## YPt2B2C in I4/mmm, (112) surface
r2SCAN results
surface energy γ: 1.26 J/m²